First-principles data

| compound | space group | case | functional | remark | result |
|---|---|---|---|---|---|
| reaction Sc(Cp)* → Sc(cyclo[CCHCHCHCH])* + H* on Al/Sc-terminated Al3Sc(111) precovered with 13.8 Al per nm² | - | slab area 1.16 × 10⁻¹⁴ cm² per cell | rev-vdW-DF2 | this method puts whole depositions too far uphill; the surface itself rearranges | reaction energy relative to isolated adsorbed species, without coadsorbate interactions 0.44 eV |
| the gas-phase dissociation Si(NMe2)3(OH) → Si(NMe2)3 + OH | - | - | r2SCAN-D4//ωB97X-D3(BJ) | not checked against measurements | BDE(0 K) 5.44 eV |
| isolated neutral Al–Al atom pair | - | state: lowest found, energy reference: free atoms | scalar-relativistic Hartree-Fock | not checked against measurements | interatomic potential energy U(r) at r = 0.8 Å 107.2 eV; interatomic potential energy U(r) at r = 0.9 Å 70.17 eV; interatomic potential energy U(r) at r = 1 Å 48.34 eV; interatomic potential energy U(r) at r = 1.1 Å 34.68 eV; interatomic potential energy U(r) at r = 1.2 Å 25.57 eV; interatomic potential energy U(r) at r = 1.3 Å 19.09 eV |
| slab of Pca2_1 HfO2(001) in contact on both sides with the Si face of short-circuited MoSi2(001) electrodes | - | 8 cation planes thick, tetragonal MoSi2 strained to fit the film, abrupt single-domain model, polarization counted from cubic fluorite | r2SCAN+rVV10 | the same calculation in HSE06 missed its lab check | electron barrier height for polarization directed away from the interface 1.91 eV; φBn at the interface where P points from the film into the electrode 2.59 eV; Φp (P pointing away from the interface) 3.12 eV; Φp (P pointing toward the interface) 2.44 eV |
| α-cristobalite SiO2(101) surface with 4.9 single silanol groups per nm² | - | O atom (in C4H9AlO; bonded to C and Al; accepting an H bond from O) of the adsorbed product of the step O-AlMe(OiPr)* + H → O-Al(OiPr)(CH2)* + H2 (earlier: AlMe2(OiPr) monomer binds at O-H and loses Me as CH4), adsorbate coverage of 0.61 per nm² | HSE06 ΔSCF on r2SCAN+rVV10 geometries | its lab check passed, but had no case like this; the product may have lower forms | O 1s XPS peak position on a binding-energy scale zeroed at the adsorbate-free surface's vacuum level and calibrated with one measured line 536.76 eV; oxygen 1s core-electron binding energy shift (ΔCEBE) from the same level in the substrate -1.19 eV |
| paired Sc_Ga and O_N substituents at the 180° DW on (10-10) in wz-GaN | - | zigzag IDB*, defect charge +1 e, positions (0.333, 0.667, 0) and (0.333, 0.667, -0.5) in fractions of the non-polar parent unit cell, 1 defect/99 Å² of domain wall, wall constrained to stay flat while moving | LDA on r2SCAN+rVV10 geometries | not checked against measurements; uncorrected for its images' field, which can attract the wall | migration barrier for the domain-wall step through the defect, easier direction 3.270 eV; barrier to the wall stepping through the defect in the less favorable direction 3.357 eV; overall energy barrier for the domain wall to pass the defect, easier direction 3.507 eV; highest overall energy barrier for domain-wall motion past the defect in the harder direction 3.767 eV |
| 4H-SiC(000-1) with single-bilayer steps and hydrogen passivation everywhere but the reaction site | - | reaction SiHCl3(g) → SiHCl2* + Cl* (dissociative adsorption; SiHCl2 goes to the C atom and Cl to the Si atom) at an atom of a step's edge and a top atom bonded to it (bare Si and bare C), slab model with a 2.62 nm² lateral cell | r2SCAN+rVV10 | - | Si-C bond length of the newly formed bond in the product 1.85 angstrom; Cl-Si bond length of the newly formed bond in the product 2.11 angstrom |
| ZnInGaO4 | R3m | Ti on In's site, ordered model, charge +1, no free-carrier scattering, 1e20 defects/cm³, 300 K, relaxation-time approximation | PBEsol (partly with r2SCAN force constants) + T-matrix and Boltzmann transport | the same calculation in r2SCAN missed its lab check on dopants that give free carriers; the defect's scattering is probably a little low; the change in the bonds probably reaches beyond the atoms calculated; the real, disordered material conducts heat much less well | phonon frequency f_50 at 50% of the accumulated κph 1.5 THz; phonon MFP at 50% thermal conductivity accumulation 230 nm |
| p(2×2)-O/Ir(111) (0.25 ML, fcc hollow) | - | F atom (bonded to Ir of the surface) of reacted CF2 (split into CF (on Ir and O) and F (on Ir)), adsorbate coverage of 0.98 per nm² | RPBE ΔSCF on r2SCAN+rVV10 geometries | not checked against measurements; other products may be lower | F 1s core-level shift (CLS) from F bound to C in gas-phase CF2 after conversion to the vacuum scale by adding the adsorbate-free surface's work function -7.87 eV |
| the gas-phase dissociative ionization e⁻ + C2F5 → C2F4⁺ + F + 2 e⁻ | - | parent molecule: pentafluoroethyl radical | r2SCAN-D4//ωB97X-D3(BJ) | not checked against measurements | thermochemical reaction threshold ΔE(0 K) 12.89 eV |
| wurtzite Zn0.67Mg0.33O with Ti on 2.08% of the cation sites and compensating vacancies on 2.08% of the cation sites | - | stress-free, one quasi-random Zn30Mg16TiO48 cell, single domain | r2SCAN+rVV10 | this method missed its lab check | piezoelectric charge coefficient (d33) 18.4 pm/V; piezoelectric charge coefficient (d31) -7.8 pm/V; piezoelectric charge coefficient (d15) -10.6 pm/V; thin-film piezoelectric coefficient d33,f along c, substrate-clamped 8.96 pm/V |
| an intermediate of the gas-phase ligand exchange TaF5 + Al(CH3)2Cl → TaClF4 + Al(CH3)2F | - | singlet, with both the old and the new bonds | ωB97X-D3(BJ) | - | ΔS with respect to the free reactants at 298 K and 1 bar -177.5 J/(mol K); sum of Hirshfeld charges on the atoms of the first reactant -0.07 e |